* amorphous HfO2 on amorphous In3GaZn2O8, O atom (bonded to 1 H at 0.97 Å, 1 Ga at 1.90 Å and 1 In at 2.21 Å; bonded to the added H; 6.3 Å into the amorphous In3GaZn2O8 from the interface) at W on In's site with added H (charge +4; 4.5 Å into the amorphous In3GaZn2O8 from the interface) in a stack: HSE (remark: one small model of the interface; includes a wider rearrangement of the stack) net charge on O from ground-state IAO population analysis -0.79 e
* HfO2 on Si(001) with an interfacial SiO2 layer, O atom (bonded to 1 B at 1.36 Å and 1 Si at 1.67 Å with an angle of 136°; bonded to the added B; 0.3 Å into the Si from the Si/SiO2 interface at the channel's upper face) at a Si dangling bond (backed by two Si and one O) with B in place of the Si (charge 0; 1.0 Å into the Si from the Si/SiO2 interface at the channel's upper face) in a stack: HSE (remark: one small model of the interface) net charge on O from ground-state IAO population analysis -0.63 e
* ZrO2 on Si(001) with an interfacial SiO2 layer, O atom (bonded to 2 Si at 1.59 to 1.67 Å with an angle of 139°; 3.5 Å from the defect's centre; 0.8 Å into the amorphous SiO2 from the Si/SiO2 interface at the channel's lower face) at a Si dangling bond (backed by three Si) (charge -1; 0.4 Å into the Si from the Si/SiO2 interface at the channel's lower face) in a stack: HSE (remark: one small model of the interface) net charge on O from ground-state IAO population analysis -0.91 e
* Al2O3/In0.5Ga0.5As(001) stack (cation-terminated substrate), O atom (bonded to 1 Ga at 1.83 Å, 1 Al at 1.86 Å and 1 In at 2.24 Å; 1.8 Å from the defect's centre; 0.4 Å into the amorphous Al2O3 from the interface) at a Ga dangling bond (backed by two As and one O) (charge +1; 0.8 Å into the In0.5Ga0.5As from the interface) in a stack: HSE (remark: one small model of the interface; the alloy is an ordered stand-in) net charge on O from ground-state IAO population analysis -0.79 e
* SiO2 on (001) silicon, O atom (bonded to 2 Si at 1.64 Å with an angle of 145°; 5.0 Å from the defect's centre; 0.7 Å into the Si from the interface) at P on Si's site with added H (charge 0; 3.2 Å into the Si from the interface) in a stack: HSE (remark: one small model of the interface) net charge on O from ground-state IAO population analysis -0.89 e
* amorphous HfO2/monolayer MoS2 stack, O atom (bonded to 3 Hf at 2.02 to 2.07 Å; 5.0 Å from the defect's centre; 4.8 Å into the amorphous HfO2 from the other interface) at an O vacancy (charge 0; 4.2 Å into the amorphous HfO2 from the interface) in a stack: HSE06 on HSE06+D3(BJ) geometries (remark: one small model of the interface) net charge on O from ground-state IAO population analysis -0.74 e
* amorphous Al2O3 on amorphous In3GaZn2O8, O atom (bonded to 2 Al at 1.70 to 1.72 Å with an angle of 145°; 2.6 Å from the defect's centre; 1.8 Å into the amorphous Al2O3 from the interface) at an O vacancy (charge 0; 0.6 Å into the amorphous In3GaZn2O8 from the interface) in a stack: HSE (remark: one small model of the interface) net charge on O from ground-state IAO population analysis -0.94 e
* SiO2 on (001)-oriented Si0.75Ge0.25 strained to match the silicon lattice, O atom (bonded to 2 Si at 1.60 Å with an angle of 164°; 5.5 Å from the defect's centre; 3.6 Å into the amorphous SiO2 from the interface) at interstitial H (charge +1; 4.8 Å into the amorphous SiO2 from the interface) in a stack: HSE (remark: one small model of the interface; the alloy is an ordered stand-in) net charge on O from ground-state IAO population analysis -0.92 e
* amorphous Al2O3 on amorphous SiO2, O atom (bonded to 3 Al at 1.75 to 2.00 Å; 2.4 Å from the defect's centre; 3.0 Å into the amorphous Al2O3 from the interface) at an O vacancy with added 2 H (charge +4; 1.4 Å into the amorphous Al2O3 from the interface) in a stack: HSE (remark: one small model of the interface; includes a wider rearrangement of the stack; an unsure alignment; the passivant doesn't stay bonded at the defect) net charge on O from ground-state IAO population analysis -0.88 e
* amorphous HfO2/monolayer WS2 stack, O atom (bonded to 1 O at 1.44 Å and 3 Hf at 2.30 to 2.32 Å; 1.4 Å from the defect's centre; 3.2 Å into the amorphous HfO2 from the interface) at an O dangling bond (backed by one Hf) (charge +1; 2.5 Å into the amorphous HfO2 from the interface) in a stack: HSE06 on HSE06+D3(BJ) geometries (remark: one small model of the interface; atoms move off their sites) net charge on O from ground-state IAO population analysis -0.43 e
* a-HfO2-coated a-InGaZnO4, O atom (bonded to 3 Hf at 2.03 to 2.24 Å; 2.5 Å from the defect's centre; 3.3 Å into the amorphous HfO2 from the interface) at an O vacancy (charge 0; 1.9 Å into the amorphous HfO2 from the interface) in a stack: HSE (remark: one small model of the interface; includes a wider rearrangement of the stack; atoms move off their sites; the carrier is trapped on other atoms nearby) net charge on O from ground-state IAO population analysis -0.76 e
* Hf0.5Zr0.5O2 on Si(001) with an interfacial SiO2 layer, O atom (bonded to 2 Si at 1.64 to 1.67 Å with an angle of 141°; 3.4 Å from the defect's centre; 1.0 Å into the amorphous SiO2 from the Si/SiO2 interface at the channel's upper face) at a Si dangling bond (backed by three Si) (charge 0; spin moment 1 μB; 0.6 Å into the Si from the Si/SiO2 interface at the channel's upper face) in a stack: HSE (remark: one small model of the interface) net charge on O from ground-state IAO population analysis -0.90 e
* SiO2/Si3N4, added O atom (bonded to 2 Si at 1.59 to 1.66 Å with an angle of 124°; 0.8 Å into the amorphous SiO2 from the interface) at interstitial O (charge -2; 0.8 Å into the amorphous SiO2 from the interface) in a stack: HSE (remark: one small model of the interface; atoms move off their sites) net charge on O from ground-state IAO population analysis -0.93 e
* amorphous-Al2O3/bixbyite-In2O3(001) stack, O atom (bonded to 1 Hf at 2.07 Å and 3 In at 2.15 to 2.41 Å; bonded to the added Hf; 2.4 Å into the bixbyite In2O3 from the interface) at Hf on In's site with added H (charge +2; 3.6 Å into the bixbyite In2O3 from the interface) in a stack: HSE (remark: one small model of the interface) net charge on O from ground-state IAO population analysis -0.80 e
* heterostructure of SiO2 on 4H-SiC with (1-100) substrate orientation, O atom (bonded to 2 Si at 1.60 to 1.61 Å with an angle of 155°; 5.3 Å from the defect's centre; 6.1 Å into the amorphous SiO2 from the other interface) at an O vacancy (charge +1; spin moment 1 μB; 4.6 Å into the amorphous SiO2 from the interface) in a stack: HSE (remark: one small model of the interface; atoms move off their sites) net charge on O from ground-state IAO population analysis -0.93 e
* a-HfO2-coated a-In2O3, O atom (bonded to 2 Hf at 2.06 to 2.13 Å and 1 La at 2.24 Å; bonded to the added La; 2.8 Å into the amorphous HfO2 from the interface) at an O vacancy with 2 La in place of 2 Hf beside it (charge 0; 1.6 Å into the amorphous HfO2 from the interface) in a stack: HSE (remark: one small model of the interface; includes a wider rearrangement of the stack) net charge on O from ground-state IAO population analysis -0.70 e
* o-phase Hf0.5Zr0.5O2(100) on an amorphous SiO2 layer, O atom (bonded to 2 Hf at 2.06 to 2.36 Å and 2 Zr at 2.14 to 2.28 Å; 2.4 Å from the defect's centre; 5.4 Å into the orthorhombic Hf0.5Zr0.5O2 from the interface) at an O vacancy (charge +1; spin moment 1 μB; 4.5 Å into the orthorhombic Hf0.5Zr0.5O2 from the interface) in a stack: HSE (remark: one small model of the interface; the alloy is an ordered stand-in) net charge on O from ground-state IAO population analysis -0.79 e
* Al2O3 on GaN(0001), O atom (bonded to 3 Al at 1.72 to 1.87 Å; 3.0 Å from the defect's centre; 2.9 Å into the amorphous Al2O3 from the interface at the Ga face (0001) of GaN) at interstitial H (charge -1; 4.2 Å into the amorphous Al2O3 from the interface at the Ga face (0001) of GaN) in a stack: HSE (remark: one small model of the interface; the glass has partly ordered) net charge on O from ground-state IAO population analysis -0.91 e